DFT results

dissociation of adsorbed CH₃OH into CH₂OH* and H* on Al-terminated RuAl(100) by rev-vdW-DF2 (remark: this method missed its lab check) => activation energy (Ea) relative to the adsorbed reactant state 1.44 eV, transition-state energy referenced to the vapor-phase reactant 0.67 eV
am-InGaZnO₄, O atom (neighbours Ga at 1.86 Å (which has 4 O), Zn at 1.91 Å (4 O), Zn at 2.10 Å (5 O), Ga at 2.29 Å (5 O); 2.37 Å from the defect) at an O vacancy (charge +2; the missing O was bonded to 2 In, 1 Ga and 1 Zn; nearest metals Ga at 2.2 Å, Zn at 2.4 Å, In at 2.4 Å, In at 3.0 Å and Zn at 3.4 Å) by r²SCAN (remark: not checked against measurements; a learned potential made the glass; without the cell's charged background, about 0.2 eV higher per unit of positive charge; with the core hole its sign may differ) => initial-state contribution to the O 1s binding energy shift from the average over O atoms in the defect-free film 0.30 eV, ΔEB(O 1s, initial state) with respect to the same site in the defect-free cell 0.56 eV
amorphous oxide with a metal composition of In:Ga:Zn = 3:1:2, Zn atom (bonded to 4 O; 3.31 Å from the defect) at interstitial H (charge -1; as a hydroxyl; nearest metals Ga at 2.4 Å, In at 2.6 Å, In at 2.7 Å, Zn at 3.3 Å and In at 3.6 Å) by r²SCAN (remark: not checked against measurements; a learned potential made the glass; it may ionize in a larger cell; metals trap two of the electrons, and in HSE06 such forms are almost never as stable as charge +1; without the cell's charged background, about 0.2 eV higher per unit of positive charge; with the core hole its sign may differ) => initial-state contribution to the Zn 1s binding energy shift from the average over Zn atoms in the defect-free film -0.33 eV, ΔEB(Zn 1s, initial state) with respect to the same site in the defect-free cell 0.01 eV
a-InZnO (In:Zn = 1:2), O atom (neighbours Zn at 1.97 Å (which has 4 O), Zn at 2.01 Å (3 O), In at 2.21 Å (5 O), In at 2.27 Å (6 O); 3.26 Å from the defect) at an O vacancy (charge +1; the missing O was bonded to 3 Zn; nearest metals Zn at 1.7 Å, Zn at 1.8 Å, Zn at 2.1 Å, Zn at 2.9 Å and Zn at 3.2 Å) by r²SCAN (remark: a learned potential made the glass; it may ionize in a larger cell; this form is never the stable one in HSE06) => local s spin magnetization inside the PAW sphere 0.006 electrons, np↑ − np↓ within the atomic PAW sphere 0.042 electrons
interstitial H in amorphous In-Ga oxide (In:Ga = 3:1), 180-atom sample no. 6, Fermi level at the conduction band minimum, against ½H2 by DD-PBE0 (remark: a learned potential made the glass; not checked against measurements; includes a lasting rearrangement of the glass) => formation energy of a hydroxyl with two nearby trapped electrons at the most stable site in charge state -1 0.04 eV
a-SiO₂ with a surface OH coverage of 4.1 per nm², reaction [CHO2]* + HfCl4 → Cl* + [CHO2]HfCl3 at a full inhibitor layer of HCOOH (bound by HCOOH + OH* → CHO2* + H2O; 4.1 per nm²), 1.45 nm² periodic slab model by rev-vdW-DF2//r²SCAN+rVV10 (remark: not checked against measurements; from a constrained structure, not a true saddle; one patch of a glass that a learned potential made; the slab has a lower form) => transition-state energy referenced to the reactants at infinite separation 0.29 eV, ETS − EIS, with the adsorbed state as initial state (IS) 1.30 eV
Cu₂O(100) with 5.6 bridging OH per 100 Å² (model for the native oxide on copper), H2O adsorbed on a full inhibitor layer of bis(dimethylamino)dimethylsilane (bound by SiMe2(NMe2)2 + H* → SiC4H12N* + C2H7N; 1.4 per nm²), 1.43 nm² periodic slab model by transition-state theory on HSE06-D3(BJ)//r²SCAN+rVV10 (remark: r2SCAN+rVV10 missed its lab check on layers' densities and losses) => molecular desorption activation energy from the local Arrhenius slope at 250 °C 0.42 eV, log10(k_des/s⁻¹) for molecular desorption at 150 °C 11.0, log10(k_des/s⁻¹) for molecular desorption at 250 °C 12.0, log10(k_des/s⁻¹) for molecular desorption at 350 °C 12.6, log10(k_des/s⁻¹) for molecular desorption at 450 °C 13.1
a free-standing (001) film of 6 cation layers cut from polar orthorhombic (Pca21) Hf0.5Zr0.5O2, polar axis c, Hf and Zr in alternate planes, with 2 HF taken up on each face per 26 Å² cell, faces named by its polarization as cut by HSE06 on r²SCAN+rVV10 geometries (remark: not checked against measurements; the film left that phase as it relaxed, and what it became depends on the search) => surface excess energy per unit area relative to the parent crystal and gaseous HF at 0 K, averaged over both sides -1.091 J m-2, relative energy (references: bulk monoclinic P21/c and free HF, 0 K) -233.1 meV per cation